Simulation summary

compound & symmetry & method & theoretical smallest direct gap [eV] \\
\hline
CdIn$_{4}$P$_{4}$Se & R3m & r²SCAN & 0.871 \\